Calculated properties

| compound | space group | method | result |
|---|---|---|---|
| thiourea phase I (CH4N2S) | - | r²SCAN+rVV10 | S 3p orbital occupancy per atom 4.5; barycentre of the filled part of the S 3p band referenced to the valence band edge E_v -1.52 eV |
| LaNiB3O7 | Cmme, #67 | r²SCAN+U | La 5d orbital occupancy per atom 1.0; barycentre of the filled part of the La 5d band referenced to the valence band edge E_v -3.79 eV; La 4f orbital occupancy per atom 0.2; barycentre of the filled part of the La 4f band referenced to the valence band edge E_v -2.63 eV; Ni 3d orbital occupancy per atom 8.2; barycentre of the filled part of the Ni 3d band referenced to the valence band edge E_v -2.48 eV |